Computed values

fergusonite LuNbO4 (space group C2/c), Sr substituting for Lu, 1 in 4 / r2SCAN / ΔE_sub: 4.64 eV
Nb₂VCN₂ (space group Pm, no. 6), O_C defect (site 1 of 2), site fraction 1/4 / r2SCAN / ΔE_sub: -4.32 eV
yttrium copper selenide YCu₃Se₃ (space group R3̄, no. 148), Ni_Cu defect, site fraction 1/12 / r2SCAN / ΔE_sub: 0.47 eV
tetragonal Pb₃O₄, Te_Pb defect (3-fold site), site fraction 1/12 / HSE06 (remark: doubtful: it includes the strain energy of another functional's geometry) / ΔE_sub: 0.77 eV
Ag-Zn-Al compound Ag₄Zn₂Al (space group Cmmm, no. 65), Sn_Al defect, site fraction 1/4 / LDA (remark: doubtful: it includes the strain energy of another functional's geometry) / ΔE_sub: 0.69 eV
iron copper sulfide FeCu₄S₄ (space group I4̄2m, no. 121), Co_Fe defect, site fraction 1/4 / r2SCAN / ΔE_sub: 0.74 eV
cadmium bromide CdBr₂, Zn_Cd defect in a sheet, site fraction 1/12 / HSE06 / ΔE_sub: 0.21 eV
calcium cobalt nickel nitride Ca₂CoNiN₂ (space group Pmmm, no. 47), Fe_Co defect, site fraction 1/4 / r2SCAN (remark: doubtful: the cells may be in different spin or electronic states, so their differences needn't come from the stated change) / ΔE_sub: -0.70 eV
Mg-Y-Zn compound MgYZn₄ (space group P6/mmm, no. 191), Sn_Mg defect, site fraction 1/6 / PET-OMat-S (machine-learned potential) / ΔE_sub: 0.12 eV
Ga₃Al₄P₄As₃ (space group R3m, no. 160), Sb_P defect (site 2 of 4), site fraction 1/12 / SevenNet-0 (machine-learned potential) / ΔE_sub: 0.82 eV
D022 VAl₃, Li_V defect, site fraction 1/9 / PET-MAD-S 1.6 (machine-learned potential) / ΔE_sub: 1.41 eV
ScCuOS (space group R3̄m, no. 166), Se_O defect, site fraction 1/8 / HSE06 (remark: doubtful: it includes the strain energy of another functional's geometry) / ΔE_sub: 4.90 eV
Cu3Au-type TiIr₃, As_Ir defect, site fraction 1/24 / r2SCAN / ΔE_sub: 0.30 eV
Ga₆N₃As₂Sb (space group Cm, no. 8), Sn_Ga defect (site 4 of 6), site fraction 1/18 / HSE06 (remark: doubtful: it includes the strain energy of another functional's geometry) / ΔE_sub: 0.40 eV
strontium thallium tin chloride SrTl₂SnCl₆ (space group R3, no. 146), Br_Cl defect (site 2 of 2), site fraction 1/18 / r²SCAN+rVV10 (remark: doubtful: it relaxed to a cell whose proportions differ from the given one's by over 8%) / ΔE_sub: 0.30 eV
tantalum vanadium oxide Ta₂VO₆ (space group P4₂/mnm, no. 136), Cl_O defect (site 2 of 2), site fraction 1/24 / PBEsol (remark: not the ground state) / ΔE_sub: 3.96 eV